We ran LAK on r2SCAN geometries on bulk GaP (F-43m) in which 3.12% of the gallium sites are occupied by silicon (impurity density 7.7×10²⁰ cm⁻³) (neutral dopants in a periodic supercell, undoped r2SCAN lattice parameters, without SOC) (remark: the same calculation in HSE06 missed its lab check) and found that its Drude effective mass of the dopant-free host with as many conduction electrons, modelled with rigid bands is 0.443 mₑ and its unscreened plasma energy of the undoped host in the rigid-band approximation at the same electron concentration is 1.55 eV.
When an Y-for-Zr substitution paired with a C-for-O substitution (Y_Zr–C_O) in ordered Hf0.5Zr0.5O2 in Pc (polar orthorhombic phase, Hf and Zr in alternate (001) planes, charge -1, on the O site with 2 Hf at 2.13 to 2.25 Å and 2 Zr at 2.13 to 2.26 Å, atom: Y with 7 O at 2.21 to 2.92 Å and 1 C at 2.45 Å, part of the defect) is calculated with HSE06 ΔSCF on r2SCAN geometries (remark: such values missed their lab check, which had only other elements), the Y 3d core-level binding energy shift relative to substitutional Y on the Hf site in charge state -1 is 0.16 eV.
We ran G0W0@ωB97X-D3(BJ)//ωB97X-D3(BJ) on gaseous TiCp(OMe)2 (name: (cyclopentadienyl)dimethoxotitanium) (remark: not checked against measurements) and found that its binding energy of occupied level 13, counted from the highest, with levels of like energy grouped is 15.0 eV, its binding energy of occupied level 14, counted from the highest, with levels of like energy grouped is 15.2 eV, its binding energy of occupied level 15, counted from the highest, with levels of like energy grouped is 17.7 eV, its binding energy of occupied level 16, counted from the highest, with levels of like energy grouped is 18.1 eV, its binding energy of occupied level 17, counted from the highest, with levels of like energy grouped is 21.5 eV and its binding energy of occupied level 18, counted from the highest, with levels of like energy grouped is 22.6 eV.
We ran optB88-vdW on rev-vdW-DF2 geometries on an ordered monolayer of the amine C4H11N (R-NH2 → RNH2*, R = butyl) on bare rutile TiO2(110) (2.61 molecules per nm², 1 per cell) (remark: this kind of calculation missed its lab check; sensitive to the slab's thickness; such changes were mostly too negative) and found that its ΔΦ (vacuum level shift, no band bending) is -1.99 eV.
We ran rev-vdW-DF2 on the band of the bend of OH bonded to two Al (mixed with the Si-O stretch of O bonded to two Al and Si; the 2nd highest in wavenumber of 3 such; one mode per cell) at the reacting site before the step O-SiMe3* + AlMe3 → O-AlMe2* + SiMe4 (earlier: SiMe3(NMe2) binds at O-H and loses NMe2 as HNMe2) on hydroxylated α-Al2O3(0001), with 15.3 bridging OH per nm² (1.4 nm² cell) (remark: such values missed their lab check in r2SCAN+rVV10) and found that its ν̃_harm is 876 1/cm.
When a Sn atom (in C4H13N2OSn; bonded to 2 N and O, and to 2 O of the surface) of the adsorbed product of the step O-Sn(NMe2)3* + H2O → O-Sn(NMe2)2(OH)* + HNMe2 (earlier: Sn(NMe2)4 binds at O-H and loses NMe2 as HNMe2) on HfO2(-111) (monoclinic, hydroxylated, 2.3 terminal OH nm⁻² + 2.3 bridging OH nm⁻²) (adsorbed at an areal density of 0.76/nm²) is calculated with r2SCAN+rVV10 (remark: the product may have lower forms), the length of the shortest tin–nitrogen bond is 2.04 Å, the distance from Sn to its farthest bonded N neighbor is 2.12 Å, the interatomic distance between bonded Sn and O atoms is 2.07 Å, the d_min(Sn_ads–O_surf) is 1.96 Å, the length of the longest bond from tin to surface oxygen is 2.17 Å and the height relative to the topmost heavy atom of the surface before adsorption is 0.8 Å.
When an O atom (bonded to 1 In and 3 Ga; 2.90 Å from the defect) at interstitial H (charge +1; as a hydroxyl; nearest metals Ga at 2.4 Å, In at 2.6 Å, Ga at 2.6 Å, In at 2.9 Å and In at 2.9 Å) in a-In–Ga–Zn–O with cation ratio In:Ga:Zn = 3:1:1 is calculated with LAK on r2SCAN geometries (remark: such values missed their lab check; a learned potential made the glass), the NQCC C_Q for ¹⁷O is 2.80 MHz.
When an In atom (bonded to 5 O; 3.04 Å from the defect) at interstitial H (charge +1; as a hydroxyl; nearest metals In at 2.6 Å, In at 2.6 Å, Ga at 2.6 Å, Ga at 2.7 Å and In at 3.0 Å) in a-In–Ga–Zn–O with cation ratio In:Ga:Zn = 3:2:1 is calculated with HSE06 on r2SCAN geometries (remark: such values missed their lab check, which had only other elements; a learned potential made the glass), the C_Q(¹¹⁵In) is 244 MHz.
When a Si vacancy near the interface of Si2N2O on Si(001) (2.3 Å into the Si from interface 1, at a site bonded to 4 Si) is calculated with HSE06 (remark: one site in one model), the spin-only total magnetic moment of the supercell, charge state +1 is 1 μB, the shortest Si···Si separation across the vacancy, charge state +1 is 2.47 Å and the largest atomic Hirshfeld spin population, on Si, charge state +1 is 0.52 μB.
When the elementary step SiF3CH3* → CH3* + SiF3* over Si/Ti-terminated C54-TiSi2(131) with lattice axes ordered a < b < c is calculated with harmonic transition-state theory on r2SCAN+rVV10//rev-vdW-DF2 (remark: the same calculation in rev-vdW-DF2 missed its lab check on barriers; DFT didn't follow the whole path), the 200 °C forward rate constant, log10(k/s⁻¹) is 0.6, the 300 °C forward rate constant, log10(k/s⁻¹) is 2.4, the 400 °C forward rate constant, log10(k/s⁻¹) is 3.8, the 300 °C reverse rate constant per site at unit coverages, log10(k/s⁻¹) is -0.3 and the common logarithm of the reaction probability per molecule striking the surface from the gas at 300 °C is -6.0.
When the H interstitial (H_i) in α-calcium fluoride (spin-polarized, total moment 1 μB at charge state 0 and 0 μB at charge state -1) is calculated with HISS (remark: one charge is never the lowest (negative U)), the generalized coordinate change ΔQ, charge states 0/-1 is 2.79 amu^½ Å and the maximum ionic displacement between the 0 and -1 charge states is 0.14 Å.
When Ga_As point defect close to the Al2O3/GaAs(001) interface, As-terminated on the GaAs side (6.5 Å into the GaAs from interface 2, the lower As-terminated (001) face of GaAs against Al2O3, at a site bonded to 4 Ga) is calculated with HSE06 (remark: one site in one model; not converged with the cell's size; this method missed its lab check), the energy of the 0/-1 transition level relative to the valence-band edge of GaAs is 0.46 eV, the thermodynamic transition level (0/-1), energy below the conduction band edge of GaAs is 0.79 eV, the thermodynamic transition level ε(0/-1) relative to the valence band maximum of amorphous Al2O3 is 4.15 eV and the trap level (0/-1) below E_C of a-Al2O3 is 1.29 eV.
We ran PBE0-D3(BJ) on r2SCAN+rVV10 geometries on the reaction Si-O + H2S → Si-SH + H-O of one molecule with one Si-O bond in a-SiOCN containing 11 at.% H (Si40O40N18C10H14 cell) (avg. over 3 typical bond sites) (remark: barely checked against measurements; the glass is a bond-switching model; probably about 0.2 eV too low, to judge by coupled cluster on molecules; at some sites the attacked bond doesn't fully break) and found that its barrier height ΔE‡ relative to the infinitely separated molecule and glass is 2.44 eV and its reaction barrier measured from the molecule's most stable state beside the bond is 2.49 eV.
We ran DD-r2SCAN on an Al monovacancy paired with a Mg-for-Al substitution (V_Al–Mg_Al) in rhombohedral LAO (most stable geometry for each charge state) (remark: rough, as the host's stress is far from linear; the pair may not be bound; not checked against measurements) and found that its algebraically smallest eigenvalue of P_ij, the elastic dipole tensor, in the -4 charge state with E_F at the valence-band edge (positive if the crystal expands) is 20.5 eV, its intermediate principal value of the elastic dipole tensor (positive = expansive) for charge state -4, Fermi level at the VBM is 23.6 eV and its maximum principal elastic dipole, charge -4, E_F − E_VBM = 0 (positive for expansion) is 24.6 eV.
When a Sr-for-La substitution paired with a Si-for-La substitution (Sr_La–Si_La) in A-type lanthana (charge 0, C1 but nearly Cs symmetry, local vibrational mode: the 2nd highest of 4) is calculated with r²SCAN, the proportion of the vibrational mode's kinetic energy localised on the silicon of the defect is 0.47, the fraction of the mode's kinetic energy on one O atom 1.66 Å from the defect Si atom is 0.26, the fraction of the mode's kinetic energy on one O atom 1.65 Å from the defect Si atom is 0.24 and the angle between the c axis and the displacement of the defect Si atom is 86 degrees.
When wurtzite Al0.75Sc0.25N with C on 4.17% of the anion sites and O on 4.17% of the anion sites (stress-free, one quasi-random Al36Sc12C2N44O2 cell, uniform polarization reversal through the layered hexagonal structure) is calculated with HSE06 on r2SCAN+rVV10 geometries (remark: not checked against measurements), the barrier height for polarization switching is 112.0 meV per formula unit.